crystal	system	theory	remark	energy relative to AbBcA BaAcB stacking [meV per unit cell]	vertical distance between the nearest atomic planes of adjacent layers [angstrom]	electrostatic potential difference (vacuum above minus vacuum below) [mV]
bilayer of α-In2Se3-type Ga2Se3 (fourfold side down) with its upper layer shifted 1/6 of the cell's long diagonal from AbBcA AcCbA stacking	sites lettered from the bottom, anions in capitals, AbBcA BaAcB is at 1/3	r2SCAN+rVV10	not checked against measurements	40.63	3.511	-2433.6